When the (111) surface of Sc3SnC [Pm-3m] (ending in half a plane of C over Sc3Sn) is calculated with r2SCAN, the γ_surf is 1.95 J/m^2.

When a Si_As center in chernovite (yttrium orthoarsenate) is calculated with r2SCAN with HSE06 band edges (remark: further charges may be stable), the number of unpaired electrons (q = 0) is 1 and the number of unpaired electrons (q = -1) is 0.00.

We ran PBE0 on the Sr_Hf–Si_Hf pair in HfZrO4 (hafnium zirconate) [Pc, no. 7] (an ordered alloy) (remark: the host may rearrange around Si_Hf–Sr_Hf(0)) and found that its (0/-2) CTL above the VBM is 2.02 eV.

We ran HSE06 on the (001) MoMn2P12 surface [C2/c, no. 15] (top layer P, then Mn, from the bulk band edges) and found that its electron affinity χ is 4.39 eV.

When the (110) NaIO2F2 surface [Cmcm, no. 63] (top layer a half layer of Na, then F, from the bulk band edges) is calculated with r2SCAN, the valence band maximum below the vacuum level is 7.20 eV.

When the (310) columbite-type zinc metavanadate surface (top layer 3 O, then ZnV2) is calculated with r2SCAN, the γ_surf is 0.59 J/m^2.

We ran r2SCAN on the (110) surface of MnCo [Pm-3m] (ending in MnCo over MnCo) and found that its γ_surf is 2.44 J/m^2.

When the (110) Zn3BeSe4 surface [P-43m, no. 215] (top layer ZnBeSe2, then Se, from the bulk band edges) is calculated with HSE06, the electron affinity χ is 3.40 eV.

We ran r2SCAN with HSE06 band edges on a P_N center in AlN (aluminium nitride) [P4_2/mnm, no. 136] (remark: further charges may be stable) and found that its number of unpaired electrons (q = +4) is 0.00, its number of unpaired electrons (q = +3) is 1, its number of unpaired electrons (q = +1) is 1 and its number of unpaired electrons (q = 0) is 0.00.

We ran r2SCAN on the (010) Y2Ge3 surface [Immm, no. 71] (top layer Ge, then Y2Ge) and found that its isotropic surface stress f (tensile positive) is 1.5 N/m.

When PdTeSe4 [C2/m, no. 12] is calculated with r2SCAN+rVV10, the ΔHf is -0.10 eV per atom.

We ran r2SCAN on a single arsenic impurity atom in Zr6Co16Si7 [Fm-3m, no. 225] (remark: it replaces Si; with a chemical potential of -1.77 eV for the replaced atom) and found that its dissolution energy from the elemental solute is -1.18 eV.

When In on Ga's site next to interstitial Ga in beta-Ga2O3 [C2/m] is calculated with r2SCAN, the binding energy of the complex (> 0 is attractive) for (In_Ga-Ga_i)••• formed from In_Ga× + Ga_i••• is 0.20 eV and the binding energy of the complex (> 0 is attractive) for (In_Ga-Ga_i)• formed from In_Ga× + Ga_i• is 0.21 eV.

We ran r2SCAN with HSE06 band edges on a V_P center in In3GaP4 [P-43m, no. 215] (remark: further charges may be stable) and found that its ZPL energy for hole capture by the -1 charge state is 1.06 eV, its E_rel (h⁺ capture at q = -1) is 0.51 eV, its ⟨ħω⟩ (h⁺ capture, initial q = -1) is 13 meV, its lower bound on the HR factor for hole capture at charge -1 is 38.9, its classical hole capture barrier from the configuration coordinate diagram (initial charge -1) is 0.15 eV and its luminescence peak if a centre of charge -1 captures a hole radiatively is 0.55 eV.

We ran r2SCAN+rVV10 on Hf2TeSe3 [P-3m1, no. 164] and found that its exfoliation energy normalised by in-plane area is 18.2 meV/Å^2, its E_exf is 76 meV/atom, its monolayer ionization energy is 5.43 eV and its electron affinity of the monolayer is 5.05 eV.

We ran r2SCAN with HSE06 band edges on a V_Al center in GaAl7O12 [R-3, no. 148] (site 18f at 0.0 0.5 0.15) and found that its number of unpaired electrons (q = -2) is 1 and its number of unpaired electrons (q = -3) is 0.00.

We ran r2SCAN with HSE06 band edges on a Mg_Ge center in CaIrO3-type magnesium metagermanate (remark: further charges may be stable) and found that its full width at half maximum of the emission band at 300 K for electron capture at charge -1 is 0.78 eV.

When the (101) CuScOSe surface [P4/nmm, no. 129] (top layer Sc, then CuO) is calculated with r2SCAN, the γ_surf is 0.81 J/m^2.

When Ce on Y's site in Y2Mo3O12 [Pba2] (site 4c at 0.01 0.19 0) is calculated with r2SCAN with HSE06 band edges, the PL band width W(300 K) for hole capture by the 0 state is 0.67 eV.

When O vacancy in CaAl2O4 [P21/c] (site 4e at 0.49 0.66 0.56) is calculated with r2SCAN with HSE06 band edges (remark: further charges may be stable), the PL band width W(300 K) for hole capture by the 0 state is 0.80 eV.

We ran r2SCAN on the (100) Ti3P surface [P4_2/n, no. 86] (top layer Ti, then P and Ti) and found that its perpendicular relaxation of the outermost titanium atoms away from the slab's central plane is -0.19 angstrom.

We ran HSE06 on the (100) SrPdF4 surface [I4/mcm, no. 140] (top layer 2 F, then SrPd, from the bulk band edges) and found that its electron affinity χ is 4.08 eV.

When the (110) Sr2YbReO6 surface [Fm-3m, no. 225] (top layer 2 O, then Sr2YbReO2) is calculated with r2SCAN, the γ_surf is 1.17 J/m^2.

We ran r2SCAN with HSE06 band edges on a V_Cu center in alpha-cuprous aluminum chloride (in the growth that favours it most) (remark: further charges may be stable) and found that its formation energy at the VBM for charge state 0 is 0.29 eV and its formation energy at the VBM for charge state -1 is 1.56 eV.